Computed values

PET-OMAD-S (machine-learned potential) gives MgYCu2 [Fm-3m] a formation energy of -0.19 eV/atom.
MACE-MPA-0 (machine-learned potential) gives Hf4NiGe [I422] a volume of 18.8 Å³/atom.